Calculated properties

Pd on free-standing pristine 1L 1H-WSe2 under +4% biaxial strain (tensile), adatom binding site, substrate supercell of 81 atoms / HSE06+rVV10 on r2SCAN+rVV10 geometries / E_HOMO vs. vacuum level on the side with the atom: -5.48 eV / ε_LUMO relative to E_vac on the atom's side: -4.10 eV